DFT results

Al on the Mo site at the coincidence interface between tetragonal MoSi2(110) and N-terminated TaN(0001) in the WC structure, solute at the most compressed of the Mo sites, 0.71 nm² of interface per solute, matching 4:9 surface unit cells, rotated 0.1°, TaN at 2.8% and 2.5% strain
functional: r2SCAN
remark: not checked against measurements; an idealized interface, with no sites tried inside the TaN; may not be fully relaxed; it has split into two defects; the solute relaxes over 1 Å off that site
segregation energy from a substitutional site in bulk MoSi2 (negative if bound): -4.31 eV

substitutional P on an Si site at the coincidence interface between tetragonal MoSi2(110) and Ti(0001), solute at the most open Si position (substitutional), 0.71 nm² per solute, 4:9 matched surface cells, 0.1° in-plane twist, 2.8% and 2.5% strain on Ti
functional: r2SCAN
remark: not checked against measurements; an idealized interface, with no sites tried inside the Ti; a lower structure may exist; a lower, rearranged form isn't counted
segregation energy from a substitutional site in bulk MoSi2 (negative if bound): -0.51 eV

tetragonal MoSi2(110) ∥ wurtzite AlN(000-1) (N-terminated) coincidence interface with B on an Si site, substitution at the most open Si site, coverage one solute per 0.71 nm², 4 and 9 surface cells matched, relative rotation 0.1°, AlN strained -2.8% and -3.1%
functional: r2SCAN
remark: not checked against measurements; an idealized interface, with no sites tried inside the AlN
segregation energy from a substitutional site in bulk MoSi2 (negative if bound): -0.70 eV